r2SCAN+rVV10 run on AsS2 (P21) finished: vibrational Helmholtz free energy at 50 K = 39 meV atom⁻¹, vibrational Helmholtz free energy at 100 K = 35 meV atom⁻¹, vibrational Helmholtz free energy at 200 K = 18 meV atom⁻¹, vibrational Helmholtz free energy at 298 K = -9 meV atom⁻¹, vibrational Helmholtz free energy at 600 K = -133 meV atom⁻¹, vibrational Helmholtz free energy at 1000 K = -357 meV atom⁻¹
r2SCAN run on orthorhombic BaCuCO3F2 (Pbcm, orthorhombic) finished: vibrational Helmholtz free energy at 50 K = 78 meV atom⁻¹, vibrational Helmholtz free energy at 100 K = 76 meV atom⁻¹, vibrational Helmholtz free energy at 200 K = 64 meV atom⁻¹, vibrational Helmholtz free energy at 298 K = 44 meV atom⁻¹, vibrational Helmholtz free energy at 600 K = -51 meV atom⁻¹, vibrational Helmholtz free energy at 1000 K = -230 meV atom⁻¹
r2SCAN run on trigonal Ba3Si6O9N4 (P3, trigonal) finished: vibrational Helmholtz free energy at 50 K = 90 meV atom⁻¹, vibrational Helmholtz free energy at 100 K = 88 meV atom⁻¹, vibrational Helmholtz free energy at 200 K = 80 meV atom⁻¹, vibrational Helmholtz free energy at 298 K = 65 meV atom⁻¹, vibrational Helmholtz free energy at 600 K = -11 meV atom⁻¹, vibrational Helmholtz free energy at 1000 K = -163 meV atom⁻¹
r2SCAN run on triclinic CuAgF3 (P-1, triclinic) finished: vibrational Helmholtz free energy at 50 K = 38 meV atom⁻¹, vibrational Helmholtz free energy at 100 K = 34 meV atom⁻¹, vibrational Helmholtz free energy at 200 K = 16 meV atom⁻¹, vibrational Helmholtz free energy at 298 K = -12 meV atom⁻¹, vibrational Helmholtz free energy at 600 K = -140 meV atom⁻¹, vibrational Helmholtz free energy at 1000 K = -369 meV atom⁻¹
r2SCAN run on orthorhombic ordered MnGa0.5Al0.5 (Pmmm, orthorhombic) finished: vibrational Helmholtz free energy at 50 K = 38 meV atom⁻¹, vibrational Helmholtz free energy at 100 K = 36 meV atom⁻¹, vibrational Helmholtz free energy at 200 K = 22 meV atom⁻¹, vibrational Helmholtz free energy at 298 K = -2 meV atom⁻¹, vibrational Helmholtz free energy at 600 K = -117 meV atom⁻¹, vibrational Helmholtz free energy at 1000 K = -330 meV atom⁻¹
r2SCAN run on trigonal ScCuS2 (P3m1, trigonal) finished: vibrational Helmholtz free energy at 50 K = 39 meV atom⁻¹, vibrational Helmholtz free energy at 100 K = 36 meV atom⁻¹, vibrational Helmholtz free energy at 200 K = 21 meV atom⁻¹, vibrational Helmholtz free energy at 298 K = -5 meV atom⁻¹, vibrational Helmholtz free energy at 600 K = -123 meV atom⁻¹, vibrational Helmholtz free energy at 1000 K = -340 meV atom⁻¹
r2SCAN run on La2CuTiS5 (Cmc21) finished: vibrational Helmholtz free energy at 50 K = 36 meV atom⁻¹, vibrational Helmholtz free energy at 100 K = 33 meV atom⁻¹, vibrational Helmholtz free energy at 200 K = 16 meV atom⁻¹, vibrational Helmholtz free energy at 298 K = -11 meV atom⁻¹, vibrational Helmholtz free energy at 600 K = -135 meV atom⁻¹, vibrational Helmholtz free energy at 1000 K = -359 meV atom⁻¹
r2SCAN+U run on SrMo3(BO3)4 (P1) finished: vibrational Helmholtz free energy at 50 K = 97 meV atom⁻¹, vibrational Helmholtz free energy at 100 K = 96 meV atom⁻¹, vibrational Helmholtz free energy at 200 K = 89 meV atom⁻¹, vibrational Helmholtz free energy at 298 K = 75 meV atom⁻¹, vibrational Helmholtz free energy at 600 K = 5 meV atom⁻¹, vibrational Helmholtz free energy at 1000 K = -140 meV atom⁻¹